Simulation summary

## substitutional carbon on the sulfur sublattice of an unsupported 2H-MoS2 monolayer at 4% tensile biaxial strain
r²SCAN+rVV10 with spin–orbit coupling results
remark: such values missed their lab check
(0/1-) level relative to the valence band maximum: 1.10 eV
(0/1-) level's depth below the conduction band minimum: -0.23 eV
ε(0/-1) vs. vacuum: -4.80 eV

## clean Au(111) single-crystal surface, ordered monolayer of the phosphonic acid C6H7O3P (R-PO(OH)2 → RPO3* + H2, R = phenyl), coverage 3.43 molecules nm⁻², 1 per surface cell
rev-vdW-DF2 results
remark: this kind of calculation missed its lab check; such tilts were far too large; without the herringbone reconstruction
angle between the chain axis and the surface normal: 2 degrees

## zinc-blende InP, complex of a P-site vacancy and substitutional Sn on the In site, most stable geometry for each charge state
DFT-r2SCAN results
minimum principal component of the elastic dipole tensor, charge state +2, Fermi level at the valence band maximum (positive for expansion): 2.6 eV
middle principal elastic dipole moment at charge +2, Fermi level at VBM (sign convention: positive expands the crystal): 2.9 eV
largest principal value of the elastic dipole tensor in charge state +2 with the Fermi level at the VBM (positive for lattice expansion): 2.9 eV

## H2 adsorbed on (110)-oriented, Al/Rh-terminated RhAl after prior adsorption of 3.0 N(CH3)2 per nm², simulation cell of 1.01 nm² in the surface plane
RPBE//rev-vdW-DF2 results
remark: the same calculation in rev-vdW-DF2 missed its lab check on clean surfaces; it may split as it lands
adsorption energy ΔE_ads (exothermic negative): -0.15 eV
adsorption energy penalty vs. the clean surface (positive = weaker binding): 0.16 eV

## rutile TiO2, complex of H in an interstitial position and substitutional Al on the Ti site, charge -1, spin 1/2, about C1 symmetry, nucleus: O with 3 Ti at 1.88 to 2.04 Å, 2.04 Å from the atom with the most spin
PBEsol on HSE06 geometries results
isotropic part of the ¹⁷O hyperfine tensor: 3.60 MHz
A_dip(¹⁷O) (A∥ = A_iso + 2A_dip): -1.70 MHz
quadrupolar coupling constant χ of oxygen-17: 1.02 MHz
integrated spin magnetization in the atom's Voronoi volume: 0.011 electrons

## triclinic Ge4SeS3 (space group P-1), substitutional Zr on the Ge site, ordered alloy, Wyckoff position 2i with 2 S and 1 Se neighbors at an average distance of 2.48 Å
r²SCAN+rVV10 with HSE06 band edges results
remark: less sure for a partly filled d or f shell
(2+/1+) level relative to the valence band maximum: 0.64 eV
(2+/1+) level's depth below the conduction band minimum: 0.98 eV
(1+/0) level relative to the valence band maximum: 1.24 eV
(1+/0) level's depth below the conduction band minimum: 0.38 eV

## Ti in fcc Rh: grain-boundary diffusion, Σ9 (221)[1-10] symmetric tilt
DFT-PBEsol results
remark: the same calculation in r2SCAN missed its lab check
total activation energy for diffusion along [1-10]: 2.37 eV
total activation energy for diffusion along [11-4]: 2.72 eV
activation energy difference relative to bulk diffusion, along the easiest direction: -1.70 eV
activation energy in the easiest direction minus the bulk value, plus the segregation energy: -1.88 eV

## scission of surface-bound SiH2N(CH3)2 into surface-bound N(CH3)2 and SiH2 on the Si/Ti termination of Ti5Si3(0001)
rev-vdW-DF2 results
remark: this method missed its lab check; the program warned about an electronic state
activation energy from the adsorbed reactant: 1.19 eV

## zinc-blende CdTe (space group F-43m), Cd-site vacancy, spin magnetic moments of 1 and 0 μB in charge states -1 and -2, respectively
DFT-r2SCAN results
remark: one charge is never the lowest (negative U); such energies were too low in their lab check
vertical emission energy for radiative electron capture at charge state -1: 0.77 eV
vertical optical ionization energy, electron to the conduction band, initial charge state -2: 0.92 eV
vertical photoluminescence energy for hole capture at charge -2: 0.26 eV
Franck-Condon photoionization energy for hole release from charge -1: 0.40 eV

## bilayer CdBr2 in antiparallel alignment as it slides from the AbC AcB to the AbC BaC configuration, atomic planes listed from the bottom, A/B/C for anions and a/b/c for cations
rev-vdW-DF2 results
remark: not checked against measurements; sensitive to the choice of valence shells
energy per unit length of a shear soliton (FK model): 0.373 eV/nm
Frenkel-Kontorova tensile soliton energy: 0.644 eV/nm
tensile domain wall thickness in the FK model: 4.92 nm

## breakdown of CH3OH already adsorbed on iridium (100) into CH3* and OH*
rev-vdW-DF2 results
carbon-oxygen distance in the activated complex (bond being broken): 2.18 Å
abs(ν_imag) at the TS, rigid slab: 464 1/cm
net adsorbate charge at the transition state from Bader analysis: -0.16 e
zero-point energy correction to the forward activation energy: -0.15 eV

## the reaction SiHCl3* → SiCl3* + H* on Ru/Si-terminated CsCl-type RuSi(110) precovered with 12.3 O per nm², 0.97 nm² cell
harmonic transition-state theory on r²SCAN+rVV10//rev-vdW-DF2 results
remark: the same calculation in rev-vdW-DF2 missed its lab check on clean surfaces' barriers; the layer has a lower arrangement that the search missed; the barrier may be too high, as the path starts above the reactants' lowest state; the surface itself rearranges; counts from the reactant's rearranged layer; the top may be too high, as its layer is in a higher form than the reactant's; the search may have missed a lower arrangement of the layer; may include a further rebuilding of the surface; may be too fast, as any rise to the separated fragments isn't counted
log₁₀ of the reaction probability per gas-surface collision at 300 °C, without blocking by the layer: -12.8